Simulation summary

Within r2SCAN+rVV10, the Cu_i defect in zinc-blende aluminum antimonide (remark: this charge state isn't settled) is found to have a d_min(Cu–Al), q = 0 of 2.58 angstrom.